Computed values

- In2AlAs3 (space group P3m1): GGA-PBE V/N 27.6 Å³/atom